With r2SCAN, we obtain for ThZnGe (P63/mmc) a bulk resistivity at room temperature of 24 μΩ·cm.
Calculations on Cu1 Li2 P1 (#194) with r2SCAN yield a bulk resistivity at room temperature of 29 μΩ·cm.